Q: What does r2SCAN+rVV10 give for the reaction Zn-O + HCl → Zn-Cl + H-O of one molecule with one Zn-O bond in amorphous-phase InGaZnO4 (at one 1.97 Å bond picked for a low product, with the attacked Zn bonded to 4 O, and the leaving O to 2 Zn and 2 In at angles of 84°, 113° and 166° to the bond) (remark: this method missed its lab check on reaction energies; a learned potential made the glass; other bonds change too; the search is unsure in glasses with a metal; the molecule falls apart with no barrier; the attacked bond doesn't fully break)?
A: The Gibbs free energy of reaction at 25 °C with each gas at 1 bar is -0.52 eV, the Gibbs free energy of reaction at 400 °C with each gas at 1 bar is 0.08 eV and the Gibbs free energy of reaction at 900 °C with each gas at 1 bar is 0.87 eV.